DFT results

Zn7(CN2)6(OH)F [No. 8] | r²SCAN | r2SCAN electronic dielectric constant 3.31
MgAl2SiN4 [I-42m] | r²SCAN | bulk modulus 202 GPa
Al2MgSi2 [No. 164], (01-11)-oriented surface | r²SCAN | work function Φ 3.9 eV
Be3ZnSe4 [No. 121], carriers: holes | full matrix elements in PBEsol, on HSE06's bands | hole mobility μh (full matrix elements) 150 cm2/V·s